Formula & System & Theory & Remark & Result \\
\hline
reaction Ru(Me-amd)(CO)2* → Ru(Me-amd)(CO)* + CO* on Al-terminated RuAl(100) & Me-amd: N,N'-dimethylacetamidinate & rev-vdW-DF2 & this method puts whole depositions too far uphill & surface reaction energy ΔE, each adsorbate in its own cell 0.71 eV \\
SiO$_2$ (amorphous, dried, strained exposed Si, 1.4 free OH/nm²) & reaction SiH3Cl → SiH3* + Cl*, surface cell area 1.45 nm² & rev-vdW-DF2//r2SCAN+rVV10 & not checked against measurements; one patch of a glass that a learned potential made; the slab has a lower form & energy of the adsorbed products relative to the separated reactants -2.69 eV \\
amorphous HfO$_2$ surface with an OH density of 6.7 nm⁻² & reaction Hf(NMe2)4 → HfC8H24N4(H)* (in which the surface's O-H bond parts, with what it took from the surface in brackets; Hf(NMe2)4 = tetrakis(dimethylamido)hafnium) at a full inhibitor layer of 3-hexyne (bound by hexyne + H* → C6H11*; 2.5 per nm²), less one molecule per cell,, surface cell area 1.19 nm² & r2SCAN+rVV10 & not checked against measurements; one patch of a glass that a learned potential made & energy of the adsorbed products relative to the separated reactants -1.70 eV \\
otherwise clean Si(001)-2×1 & reaction Br* + H* → HBr(g) (recombinative desorption) at facing atoms of two dimer rows (Si-Br and Si-H), 2.36 nm² cell & RPBE//r2SCAN+rVV10 & not checked against measurements; a state with two lone dangling bonds may have a lower, spin-polarized form & ΔE to the non-interacting products (reaction energy) 1.99 eV \\